DFT results

Si(CH3)3(N(C(CH3)(NCH3))(CH3)) adsorbed on the (111) surface of iridium; rev-vdW-DF2; shortest bond from adsorbate N to surface Ir: 2.09 Å; shortest bond from adsorbate C to surface Ir: 2.10 Å; longest C-N bond length within the adsorbate: 1.55 Å; C-C bond length within the adsorbate: 1.52 Å; N-Si bond length within the adsorbate: 1.88 Å; longest Si-C bond length within the adsorbate: 1.89 Å